MgPd<sub>2</sub>Sb<sub>2</sub>Zr (space group I-42d) was studied in r2SCAN, where its mean Mg Bader volume equals 6.4 Å³, its mean Zr Bader volume equals 15.2 Å³, its mean Pd Bader volume equals 23.5 Å³ and its mean Sb Bader volume equals 29.4 Å³.
CoCsIO<sub>6</sub> (space group P312) was studied in HSE06, where its calculated energy band gap equals 3.11 eV.